First-principles data

According to GLLB-SC, wurtzite cadmium sulphide [No. 186] ([11-20] axis strained uniaxially by +1%) has a computed min. direct gap of 2.365 eV. Experiment gives unstrained CdS (hexagonal, P63mc) a band gap of 2.42 eV.
At the DD-RSH-CAM level, Cs2LiAlCl6 [Fm-3m] shows a computed min. direct gap of 7.060 eV.
At the GAM level, BeHgMgTe3 [Imm2] shows a computed min. direct gap of 0.826 eV.
According to DD-RSH-CAM, MgAgCl3 [R-3] has a computed min. direct gap of 6.508 eV.
According to PBE0-1/3, tetragonal B2PAs [No. 122] ((100) biaxial strain, ε = -0.8%) has a computed min. direct gap of 3.091 eV.
According to AM05, monoclinic ordered Ca2ZnSb0.5As0.5Bi [No. 8] has a computed min. direct gap of 0.330 eV.
According to HSE06 hybrid DFT, monoclinic ordered Cs2Se0.5S2.5 [No. 8] has a computed min. direct gap of 2.305 eV.
At the v2-sregTM level, Ga3AlPAs3 [R3m] (at 2 GPa) shows a computed min. direct gap of 1.448 eV.
According to HSE06 hybrid DFT, trigonal SrMgSbH [No. 156] has a computed min. direct gap of 2.885 eV and a direction-averaged hole mass mh (harmonic mean) of 0.421 m_0.
According to r2SCAN meta-GGA, rhombohedral CsYSeTe [No. 160] (lattice fixed to that of CsAcSeTe) has a computed min. direct gap of 2.560 eV.
At the TPSSh level, rhombohedral KHBr2 [No. 166] shows a computed min. direct gap of 5.622 eV.
At the GAM level, monoclinic ZnBr3 [No. 5] (lattice fixed to that of CdBr3) shows a computed min. direct gap of 2.250 eV.
According to DFT-LDA, Mg2Pb2SnS5 [R3m] (at 3 GPa) (remark: doubtful: the gap is so narrow that the bands may be crossed or inverted) has a computed min. direct gap of 0.603 eV.
According to B1WC, orthorhombic MgSn2S3 [No. 71] (lattice fixed to that of MgPb2S3) has a computed min. direct gap of 1.367 eV.
At the r2SCAN meta-GGA level, trigonal MgCd4ZnS6 [No. 156] shows a computed min. direct gap of 1.930 eV.
At the PBE0-1/3 level, orthorhombic CdHg2Zn3S6 [No. 25] (lattice fixed to that of CdHg2Zn3Se6) shows a computed min. direct gap of 2.697 eV.